When the H–H complex (H_{i}–H_{i}) in theta-Al2O3 (charge +1, spin 1/2, about C1 symmetry) is calculated with hybrid DFT (HSE06) (remark: this charge is never the stable one), the total spin-up minus spin-down population of the Al atoms is 0.07 electrons, the total spin-up minus spin-down population of the H atoms is 0.55 electrons and the total spin-up minus spin-down population of the O atoms is 0.38 electrons.